| compound | symmetry | system | functional | result |
|---|---|---|---|---|
| CoNiSi₂ (cobalt nickel silicide) | Pmc2₁ | biaxially strained by +3% in the (010) plane | GFN1-xTB (tight binding) | volume 13.3 Å³/atom |
| Cr3P | I-42m | - | DFT (PBEsol) | density of states within about 0.4 eV of the Fermi level 0.998 states/eV per atom |
| Ta₅Al₂C₃ (tantalum aluminum carbide) | R3̄m | - | PET-OMat-S (machine-learned potential) | volume 13.9 Å³/atom |
| VRh3 | Pm-3m | - | DFT-LDA | density of states within about 0.2 eV of the Fermi level 0.587 states/eV per atom; mean Fermi velocity 4.938 10⁵ m/s |